Computed values

Within r2SCAN+rVV10, Li+Al co-substituted ZnO in the zinc blende structure (cation site fractions: Li 8.33%, Al 8.33%) (stress-free, Zn₄₀Li₄Al₄O₄₈ SQS supercell, one configuration) is found to have an average Bader charge of Zn of 1.28 e, an average Bader charge of Al of 2.56 e, an average Bader charge of Li of 0.89 e and an average Bader charge of O of -1.35 e. zinc blende Zn₀.₆₇Mg₀.₃₃O doped with Ge on 4.17% of cation sites, charge-compensated by cation vacancies on 4.17% of cation sites (stress-free, Zn₂₈Mg₁₆Ge₂O₄₈ SQS supercell, one configuration) was studied in r2SCAN+rVV10, where its average Bader charge of Zn equals 1.27 e, its average Bader charge of Mg equals 1.73 e, its average Bader charge of Ge equals 2.42 e and its average Bader charge of O equals -1.42 e. Within r2SCAN+rVV10, antipolar orthorhombic (Pbca) Hf0.5Zr0.5O2 with Zn on 3.12% of the cation sites and compensating vacancies on 1.56% of the O sites (clamped to the polar phase's (111) plane at +2% biaxial strain, in its own lowest orientation, one quasi-random Zr16Hf15ZnO63 cell) is found to have an average Bader charge of Zn of 1.38 e, an average Bader charge of Hf of 2.73 e, an average Bader charge of Zr of 2.69 e and an average Bader charge of O of -1.35 e. layered hexagonal (held flat) ZnO with Sc on 12.5% of the cation sites and compensating vacancies on 6.25% of the cation sites (stress-free, one quasi-random Zn39Sc6O48 cell) was studied in r2SCAN+rVV10, where its average Bader charge of Zn equals 1.31 e, its average Bader charge of Sc equals 2.05 e and its average Bader charge of O equals -1.32 e.